| Crystal | Symmetry | Method | Result |
|---|---|---|---|
| KSmTe₂ | R-3m, no. 166 | r2SCAN+rVV10 | ⟨V_Bader⟩(K) 22.2 Å3; ⟨V_Bader⟩(Sm) 20.2 Å3; ⟨V_Bader⟩(Te) 50.8 Å3 |
| SiY₂Zn₃ | Pmm2, no. 25 | r2SCAN | ⟨V_Bader⟩(Y) 16.4 Å3; ⟨V_Bader⟩(Zn) 20.9 Å3; ⟨V_Bader⟩(Si) 24.2 Å3 |